We ran r²SCAN on the neutral point defect Va_S in monoclinic CuGaOS (space group P21/c) (S-rich chemical potentials) and found that its defect formation enthalpy ΔHf is 2.13 eV.